DFT results

RhCl(PF3)2 adsorbed on Rh(111) precovered with 5.1 C2H5 per nm², 1.57 nm² cell
functional: rev-vdW-DF2
remark: this method missed its lab check on clean surfaces; it may split as it lands
shift in adsorption energy vs. the clean surface (positive if weaker): 1.49 eV

CH3CH2OH adsorbed on Ru(0001) precovered with 1.9 (Cp) per nm², 1.59 nm² cell
functional: rev-vdW-DF2
remark: this method missed its lab check on clean surfaces; the clean surface's cell may differ in width
shift in adsorption energy vs. the clean surface (positive if weaker): 0.16 eV